DFT results

Calculations on the process e⁻ + N2H2 → N2H⁻ + H (DEA, gas phase, product anion as loosely associated fragments) (parent molecule: diazene) with PBE0-D3(BJ)//ωB97X-D3(BJ) (remark: not checked against measurements) yield a reaction threshold energy from thermochemistry at 0 K of 1.78 eV.
With r2SCAN-D4//ωB97X-D3(BJ), we obtain for the gas-phase dissociative ionization e⁻ + InH(NH3) → In(NH3) + H⁺ + 2 e⁻ (remark: not checked against measurements) a reaction threshold energy from thermochemistry at 0 K of 16.12 eV.
With B2GP-PLYP-D3(BJ)//ωB97X-D3(BJ), we obtain for the gas-phase dissociative electron attachment e⁻ + c-C4HF7 → C4HF6 (SMILES F[C]1C(F)C(F)(F)C1(F)F) + F⁻ (parent molecule: heptafluorocyclobutane) (remark: not checked against measurements) a reaction threshold energy from thermochemistry at 0 K of 1.47 eV.
Calculations on the gas-phase dissociative ionization e⁻ + GeF3(OH) → GeF3⁺ + OH + 2 e⁻ with B2GP-PLYP-D3(BJ)//ωB97X-D3(BJ) (remark: not checked against measurements) yield a reaction threshold energy from thermochemistry at 0 K of 14.50 eV.
Calculations on the gas-phase dissociative ionization e⁻ + InCl3(py) → InCl3 + pyridine⁺ + 2 e⁻ (py: pyridine) with B2GP-PLYP-D3(BJ)//ωB97X-D3(BJ) (remark: not checked against measurements) yield a reaction threshold energy from thermochemistry at 0 K of 10.64 eV.
Calculations on the gas-phase ion-pair formation e⁻ + Mo(NtBu)2(NH2) → Mo(NtBu)(NH2)⁻ + NtBu⁺ (rearranged) + e⁻ with ωB97M-V//ωB97X-D3(BJ) (remark: not checked against measurements) yield a reaction threshold energy from thermochemistry at 0 K of 9.75 eV.
Calculations on the gas-phase ion-pair formation e⁻ + GaMeF → GaF⁺ + CH3⁻ + e⁻ with CCSD(T)//ωB97X-D3(BJ) (remark: not checked against measurements) yield a reaction threshold energy from thermochemistry at 0 K of 11.24 eV.
Calculations on the loss of Cl⁻ from ZrFCl on gas-phase electron attachment to leave neutral ZrF with ωB97M-V//ωB97X-D3(BJ) (remark: not checked against measurements; a ground state's spin is unsure) yield a reaction threshold energy from thermochemistry at 0 K of 1.53 eV.
Calculations on the gas-phase dissociative ionization e⁻ + YH(NHMe)2 → Y(NHMe)2 + H⁺ + 2 e⁻ with r2SCAN-D4//ωB97X-D3(BJ) (remark: not checked against measurements) yield a reaction threshold energy from thermochemistry at 0 K of 16.56 eV.
With B2GP-PLYP-D3(BJ)//ωB97X-D3(BJ), we obtain for the gas-phase ion-pair formation e⁻ + Mo(O)H → MoH⁺ + O⁻ + e⁻ (remark: not checked against measurements) a reaction threshold energy from thermochemistry at 0 K of 12.25 eV.
With CCSD(T)//ωB97X-D3(BJ), we obtain for the gas-phase ion-pair formation e⁻ + ZnHBr → ZnBr⁺ + H⁻ + e⁻ (remark: not checked against measurements) a reaction threshold energy from thermochemistry at 0 K of 11.29 eV.
Calculations on the gas-phase ion-pair formation e⁻ + MoCl(OEt) → Mo(OEt)⁺ + Cl⁻ + e⁻ with r2SCAN-D4//ωB97X-D3(BJ) (remark: not checked against measurements) yield a reaction threshold energy from thermochemistry at 0 K of 7.80 eV.